Computed values

Pd6BBi2 (space group Fm-3m, No. 225)
functional: PBEsol
remark: without LO-TO splitting
highest zone-center phonon: 517 cm⁻¹

HfZrCS (space group R3m, No. 160), (11-20) facet, 6.7 Å film
functional: r²SCAN
density of states within about 0.2 eV of the Fermi level: 0.421 states/eV per atom

BaPt3As (space group Cmcm, No. 63), (100) facet, 12.7 Å film
functional: HSE12s
calculated band gap: 0.0 eV

MgAuZn2 (space group I-4m2, No. 119)
functional: TM
density of states within about 0.2 eV of the Fermi level: 0.247 states/eV per atom
mean Fermi velocity: 10.78 10⁵ m/s